r2SCAN + one-dimensional multiphonon theory with HSE06 coupling run on zinc blende ZnS, Zn vacancy, μ_tot(q = 0) = 0 μB, μ_tot(q = -1) = 1 μB (remark: the spin is unsure; one charge is never the lowest (negative U); one vibration describes it poorly; less sure for a partly filled level; from an extrapolated curve; other routes probably dominate; such values missed their lab check badly, and real capture can be far faster) finished: direct NMP hole capture cross section, 300 K, charge state -1 = 4.3e-24 cm²